SnSi4C3Ge2 (Imm2, No. 44), 2D slab, 1-layer slab | DFT-LDA | computed electronic band gap: 0.00 eV
Pt6Y2Si (C2/m, No. 12), (100) surface plane, film 9.3 angstroms in thickness | vdW-DF3-opt1 (remark: doubtful: it includes the strain energy of another functional's geometry) | surface energy: 1.86 J/m2